Computed values

- orthorhombic calcium chloride [Pnnm]: a fit to the RPA's screening (on r2SCAN's bands) screening wavenumber 1.28 Å⁻¹
- Ba2SiS4 (barium thiosilicate) [Pnma]: a fit to the RPA's screening (on r2SCAN's bands) screening wavenumber 1.25 Å⁻¹
- Cs2SiSe4 [C2/m]: a fit to the RPA's screening (on r2SCAN's bands) screening wavenumber 1.16 Å⁻¹
- Al3PSe3 [Cc]: a fit to the RPA's screening (on r2SCAN's bands) screening wavenumber 1.19 Å⁻¹